With GLLB-SC, we obtain for germanium(IV) sulfide (P4$_{2}$/nmc) (+1% uniaxial strain along [001]) a calculated lowest direct band-gap energy E$_{dir}$ of 2.650 eV.
With SCAN, we obtain for C$_{5}$H$_{12}$Se$_{4}$ (I$\bar{4}$) (remark: doubtful) a harmonic mean of the directional hole effective masses of 4.212 m_0.
With DFT (PBEsol), we obtain for Zr$_{6}$FeSb$_{2}$ (P$\bar{6}$2m) an E$_{f}$ of -0.58 eV atom⁻¹.
Calculations on KZnSbBr$_{2}$Cl$_{4}$ (C2) with DFT-LDA (remark: doubtful: it includes the strain energy of another functional's geometry) yield an E$_{f}$ of -1.48 eV atom⁻¹.
Calculations on NbCoNiAl (F$\bar{4}$3m) with revTPSS (remark: doubtful: the cell isn't fully relaxed) yield a single-crystal elastic constant C12 of 189.7 GPa, a single-crystal elastic constant C44 of 112.1 GPa, a largest atomic spin magnetic moment of 0.899 Bohr magnetons, a Voigt-Reuss-Hill Poisson ratio ν$_{VRH}$ of 0.382, a polycrystalline longitudinal elastic wave velocity v$_{l}$ of 5.923 km s⁻¹ and a S-wave velocity of the polycrystalline material of 2.590 km s⁻¹.
Calculations on TaRh3B (Pm-3m) with vdW-DF2 yield a density of states N(E) averaged over approximately E$_{F}$ ± 0.2 eV of 1.546 states/eV per atom.
Calculations on Li8SnPbO8 (Amm2) (on the lattice of Li8SnGeO8) with r2SCAN meta-GGA yield a calculated energy gap of 2.44 eV.
With r2SCAN meta-GGA, we obtain for ReWCr$_{10}$ (P$\bar{1}$) (+2% biaxial strain in the (001) plane) a density of states N(E) averaged over approximately E$_{F}$ ± 0.4 eV of 0.782 states/eV per atom and a mean in-plane stress σ$_{∥}$ (positive = tensile) of 9.690 GPa.